r2SCAN run on GdYV2O8 (I-4m2) finished: mass-specific isochoric heat capacity at 298 K = 0.467 J/g·K
r2SCAN+rVV10 run on C8H16Ba2O14 (P-1) finished: mass-specific isochoric heat capacity at 298 K = 0.774 J/g·K
r2SCAN+rVV10 run on Rb2Hg2PdCl8 (C2/m) finished: mass-specific isochoric heat capacity at 298 K = 0.320 J/g·K
r2SCAN+U run on CrNb3(PO4)6 (R3) finished: mass-specific isochoric heat capacity at 298 K = 0.601 J/g·K
r2SCAN run on langasite-type Sr3Al3TaSi2O14 finished: mass-specific isochoric heat capacity at 298 K = 0.495 J/g·K
r2SCAN run on K3Nb3O6(BO3)2 (P31m) finished: mass-specific isochoric heat capacity at 298 K = 0.595 J/g·K
r2SCAN+rVV10 run on Ba3AlAs3 (Cmce) finished: mass-specific isochoric heat capacity at 298 K = 0.252 J/g·K
r2SCAN+rVV10 run on Te4O9 (R-3) finished: mass-specific isochoric heat capacity at 298 K = 0.377 J/g·K
r2SCAN run on Mg3Nb6O11 (P-3m1) finished: mass-specific isochoric heat capacity at 298 K = 0.470 J/g·K
r2SCAN run on Ba3Bi(BO3)3 (R-3) finished: mass-specific isochoric heat capacity at 298 K = 0.355 J/g·K
r2SCAN run on Sr2GeO4 (Fddd) finished: mass-specific isochoric heat capacity at 298 K = 0.447 J/g·K
r2SCAN run on PdSnF6 (R-3) finished: mass-specific isochoric heat capacity at 298 K = 0.495 J/g·K
r2SCAN run on Ta2O5 (Cm) finished: mass-specific isochoric heat capacity at 298 K = 0.289 J/g·K
r2SCAN run on Ba(SCN)Cl (P21/m) finished: mass-specific isochoric heat capacity at 298 K = 0.442 J/g·K
r2SCAN run on δ-Y2S3 finished: mass-specific isochoric heat capacity at 298 K = 0.418 J/g·K
r2SCAN+rVV10 run on Rb2S3 (Cmc21) finished: mass-specific isochoric heat capacity at 298 K = 0.436 J/g·K
r2SCAN run on ZnPdO3 (R-3) finished: mass-specific isochoric heat capacity at 298 K = 0.427 J/g·K
r2SCAN run on GaO (Immm) finished: mass-specific isochoric heat capacity at 298 K = 0.463 J/g·K
r2SCAN run on Na4TlIn3O8 (R-3m) finished: mass-specific isochoric heat capacity at 298 K = 0.437 J/g·K
r2SCAN run on NaTbP2S6 (P-1) finished: mass-specific isochoric heat capacity at 298 K = 0.491 J/g·K
r2SCAN run on K3MnH5 (I4/mcm) finished: mass-specific isochoric heat capacity at 298 K = 0.892 J/g·K
r2SCAN run on Cu2GaAlS4 (I-42m) finished: mass-specific isochoric heat capacity at 298 K = 0.499 J/g·K
r2SCAN run on CaMg2SbN (P4/mmm) finished: mass-specific isochoric heat capacity at 298 K = 0.491 J/g·K
r2SCAN run on LiCaAlN2 (P21/c) finished: mass-specific isochoric heat capacity at 298 K = 0.868 J/g·K
r2SCAN run on TiRhSn (Cm) finished: mass-specific isochoric heat capacity at 298 K = 0.260 J/g·K
r2SCAN+rVV10 run on Cs3Tb2Br9 (R-3c) finished: mass-specific isochoric heat capacity at 298 K = 0.238 J/g·K
r2SCAN+rVV10 run on Cs2LiTlCl6 (Fm-3m) finished: mass-specific isochoric heat capacity at 298 K = 0.348 J/g·K
r2SCAN run on YCuSeS (P3m1) finished: mass-specific isochoric heat capacity at 298 K = 0.356 J/g·K
r2SCAN run on NaNbSe2 (P63/mmc) finished: mass-specific isochoric heat capacity at 298 K = 0.340 J/g·K
r2SCAN run on thenardite (Na2SO4) finished: mass-specific isochoric heat capacity at 298 K = 0.863 J/g·K
r2SCAN run on KZn4AsP2 (R-3m) finished: mass-specific isochoric heat capacity at 298 K = 0.427 J/g·K
r2SCAN+U run on Ca2Co3O8 (P-1) finished: mass-specific isochoric heat capacity at 298 K = 0.603 J/g·K